Calculated properties

- outward diffusion of N at the Al-terminated RuAl(100) surface, the most weakly bound atom of an adsorbed layer of 5.6 N atoms/nm² (4 per cell), with the others left on the surface, from its most stable site 2.15 to 4.3 Å deep to that up to 2.15 Å deep: rev-vdW-DF2 + harmonic transition-state theory (remark: not checked against measurements) log10 of the rate coefficient in 1/s at 200 °C -6.0, log10 of the rate coefficient in 1/s at 300 °C -2.7, log10 of the rate coefficient in 1/s at 400 °C -0.4
- N penetration into TiSi(210) (Si/Ti termination), axes b < c < a, the most weakly bound atom of an adsorbed layer of 5.1 N atoms/nm² (5 per cell), with the others left on the surface, from its most stable site on the surface to that up to 2.15 Å deep: RPBE + harmonic transition-state theory on rescaled rev-vdW-DF2 geometries and vibrations (remark: not checked against measurements) log10 of the rate coefficient in 1/s at 200 °C 0.7, log10 of the rate coefficient in 1/s at 300 °C 2.8, log10 of the rate coefficient in 1/s at 400 °C 4.3
- outward diffusion of F at the Si/Ti-terminated Ti5Si3(0001) surface, the most weakly bound atom of an adsorbed layer of 4.2 F atoms/nm² (2 per cell), with the others left on the surface, from its most stable site 2.15 to 4.3 Å deep to that up to 2.15 Å deep: RPBE + harmonic transition-state theory on rescaled rev-vdW-DF2 geometries and vibrations (remark: not checked against measurements) log10 of the rate coefficient in 1/s at 200 °C -9.0, log10 of the rate coefficient in 1/s at 300 °C -5.3, log10 of the rate coefficient in 1/s at 400 °C -2.6
- migration of the O atom deeper into PtSi at its Si-terminated (011) surface, axes b < a < c, 1.3 O atoms/nm², from its most stable site on the surface to that up to 2.37 Å deep: BEEF-vdW + harmonic transition-state theory on rescaled rev-vdW-DF2 geometries and vibrations (remark: not checked against measurements; metastable, as a structure with a displaced host atom lies lower; the saddle leads to a state with a displaced host atom) log10 of the rate coefficient in 1/s at 200 °C -16.5, log10 of the rate coefficient in 1/s at 300 °C -11.5, log10 of the rate coefficient in 1/s at 400 °C -8.0
- F out-diffusion at the Nb(110) surface, 1.6 F atoms/nm², from the lowest-energy site at a depth of 2.15–4.3 Å to the lowest-energy site within 2.15 Å below the surface: BEEF-vdW + harmonic transition-state theory on rescaled rev-vdW-DF2 geometries and vibrations (remark: not checked against measurements) log10 of the rate coefficient in 1/s at 200 °C 4.0, log10 of the rate coefficient in 1/s at 300 °C 5.6, log10 of the rate coefficient in 1/s at 400 °C 6.6
- outward diffusion of P at the Rh(100) surface, 1.7 P atoms/nm², from its most stable site 2.15 to 4.3 Å deep to that on the surface: rev-vdW-DF2 + harmonic transition-state theory (remark: not checked against measurements; a host atom moved far off its site; the saddle leads to a state with a displaced host atom) log10 of the rate coefficient in 1/s at 200 °C 7.2, log10 of the rate coefficient in 1/s at 300 °C 8.2, log10 of the rate coefficient in 1/s at 400 °C 8.9
- N out-diffusion at Si-terminated ZrSi₂(021), c < a < b, 9.8 N nm⁻² adsorbed layer with 6 atoms per cell, most weakly bound atom from its lowest-energy site at depth 2.58 to 5.16 Å to its lowest-energy site at depth 0 to 2.58 Å, other atoms of the layer left on the surface: RPBE + harmonic transition-state theory on rescaled rev-vdW-DF2 geometries and vibrations (remark: not checked against measurements; the layer reconstructs the surface, and other reconstructions may be lower) log10 of the rate coefficient in 1/s at 200 °C 7.9, log10 of the rate coefficient in 1/s at 300 °C 8.8, log10 of the rate coefficient in 1/s at 400 °C 9.5
- non-crystalline CaMgSi₂O₆, reaction Si-O + NH3 → Si-NH2 + H-O of one molecule with one Si-O bond, at one 1.6 Å bond picked as typical, with the attacked Si bonded to 4 O, and the leaving O to 1 Si, 1 Mg and 1 Ca at angles of 118° and 144° to the bond: transition-state theory on r2SCAN+rVV10 (remark: not checked against measurements; a learned potential made the glass; other bonds change too; may be several orders of magnitude too high; the search is unsure in glasses with a metal; includes the molecule's move from another atom, where it may react more easily; leaves out any barrier to the bond's final parting; no tunnelling or back reaction) log₁₀ k (k in s⁻¹, from the reactant complex, 25 °C) -10.6
- non-crystalline InGaZnO₄, reaction In-O + H2 → In-H + H-O of one molecule with one In-O bond, a single bond of length 2.09 Å selected for low TS energy, target In bound to 5 O, departing O bound to 1 Zn plus 2 In at 93° and 132° from the bond: transition-state theory on r2SCAN+rVV10 (remark: not checked against measurements; a learned potential made the glass; other bonds change too; the search is unsure in glasses with a metal; reducing the cations instead may be far more favourable; no tunnelling or back reaction) log₁₀ k (k in s⁻¹, from the reactant complex, 400 °C) 11.1, log₁₀ k (k in s⁻¹, from the reactant complex, 900 °C) 11.6
- amorphous La2Si2O7, reaction Si-O + NH3 → Si-NH2 + H-O of one molecule with one Si-O bond, at one 1.61 Å bond picked as typical, with the attacked Si bonded to 4 O, and the leaving O to 1 Si and 2 La at angles of 95° and 139° to the bond: transition-state theory on r2SCAN+rVV10 (remark: not checked against measurements; a learned potential made the glass; other bonds change too; may be several orders of magnitude too high; the search is unsure in glasses with a metal; includes the molecule's move from another atom, where it may react more easily; the attacked bond doesn't fully break; no tunnelling or back reaction) log₁₀ k (k in s⁻¹, from the reactant complex, 25 °C) -20.5
- organosilicate glass (SiCOH) with one methyl group to each Si (modelled as Si22C22O33H66), reaction Si-CH3 + CH3OH → Si-OCH3 + CH4 of one molecule with one Si-CH3 bond, at one 1.84 Å bond picked as typical, with the attacked Si bonded to 3 O and 1 C, and the leaving C to 3 H and 1 Si at angles of 110°, 111° and 113° to the bond: transition-state theory on r2SCAN+rVV10 (remark: not checked against measurements; the glass is a bond-switching model; may be several orders of magnitude too high; no tunnelling or back reaction) log₁₀ k (k in s⁻¹, from the reactant complex, 25 °C) -22.4, log10 of the reaction rate per bond in s⁻¹ at 25 °C, in equilibrium with the gas at 1 bar -27.5
- N out-diffusion at the Mo(111) surface, N_sub → N_ads between lowest-energy sites, starting depth ≤ 2.15 Å, weakest-bound of 3 adatoms per cell (5.8 nm⁻²), the rest coadsorbed: rev-vdW-DF2 + harmonic transition-state theory (remark: not checked against measurements) log10 of the rate coefficient in 1/s at 200 °C -1.7, log10 of the rate coefficient in 1/s at 300 °C 0.9, log10 of the rate coefficient in 1/s at 400 °C 2.7
- amorphous GeSe2, reaction Se-Se + H2S → Se-SH + H-Se of one molecule with one Se-Se bond, at one 2.34 Å bond picked for a low transition state, with the attacked Se bonded to 1 Se and 1 Ge, and the leaving Se to 1 Se and 1 Ge at an angle of 102° to the bond: transition-state theory on r2SCAN+rVV10 (remark: not checked against measurements; a learned potential made the glass; other bonds change too; may be several orders of magnitude too high; no tunnelling or back reaction) log₁₀ k (k in s⁻¹, from the reactant complex, 25 °C) -13.3, log10 of the reaction rate per bond in s⁻¹ at 25 °C, in equilibrium with the gas at 1 bar -17.6
- inward diffusion of O at the Al-terminated (110) surface of the γ phase of TiAl, indices of the four-atom cell, the most weakly bound atom of an adsorbed layer of 10.2 O atoms/nm² (7 per cell), with the others left on the surface, from its most stable site up to 2.15 Å deep to that 2.15 to 5 Å deep: RPBE + harmonic transition-state theory on rescaled rev-vdW-DF2 geometries and vibrations (remark: not checked against measurements; metastable, as a structure with another adatom moved lies lower) log10 of the rate coefficient in 1/s at 200 °C -1.2, log10 of the rate coefficient in 1/s at 300 °C 1.2, log10 of the rate coefficient in 1/s at 400 °C 3.0
- outward N diffusion at the C49-TiSi₂(021) surface with Si termination, axes a < c < b, the most weakly bound atom of an adsorbed layer of 9.8 N atoms/nm² (8 per cell), with the others left on the surface, from its most stable site up to 2.37 Å deep to that on the surface: BEEF-vdW + harmonic transition-state theory on rescaled rev-vdW-DF2 geometries and vibrations (remark: not checked against measurements; the real surface would probably be partly covered by its own adatoms; the layer reconstructs the surface, and other reconstructions may be lower; a whole plane shifted sideways, so it may depend on the slab's size; a lower route may have been missed; the highest saddle may be that of a move along the surface; rough, as the saddle is mainly a motion of other atoms) log10 of the rate coefficient in 1/s at 200 °C 5.6, log10 of the rate coefficient in 1/s at 300 °C 6.9, log10 of the rate coefficient in 1/s at 400 °C 7.8
- N out-diffusion at the Si-terminated tetragonal WSi₂(112) surface, initial state: most stable site 2.15–4.3 Å deep, final state: most stable subsurface site down to 2.15 Å, moving atom: the most weakly adsorbed of 4 N per cell (4.8 nm⁻²), others remain adsorbed: RPBE + harmonic transition-state theory on rescaled rev-vdW-DF2 geometries and vibrations (remark: not checked against measurements) log10 of the rate coefficient in 1/s at 200 °C 6.8, log10 of the rate coefficient in 1/s at 300 °C 7.9, log10 of the rate coefficient in 1/s at 400 °C 8.7
- diffusion of subsurface F toward the Al-terminated θ-CuAl₂(001) surface, initial state: most stable site 2.15–5 Å deep, final state: most stable subsurface site down to 2.15 Å, moving atom: the most weakly adsorbed of 7 F per cell (9.6 nm⁻²), others remain adsorbed: r2SCAN+rVV10 + harmonic transition-state theory on rescaled rev-vdW-DF2 geometries and vibrations (remark: not checked against measurements; the layer reconstructs the surface, and other reconstructions may be lower; a whole plane shifted sideways, so it may depend on the slab's size; the saddle leads to a state with a displaced host atom) log10 of the rate coefficient in 1/s at 200 °C 7.3, log10 of the rate coefficient in 1/s at 300 °C 8.2, log10 of the rate coefficient in 1/s at 400 °C 8.9